- B3 zinc(II) oxide: r²SCAN+rVV10 calculated band gap 1.09 eV; vs measured: band gap 3.27 eV (zinc blende)
- AuPd₂Sn [P4/mmm]: DFT-r2SCAN basal-plane resistivity scaling figure of merit (ρ_0λ) 9.346 10⁻¹⁶ Ω m², ρ × λ parallel to the c axis 9.387 10⁻¹⁶ Ω m²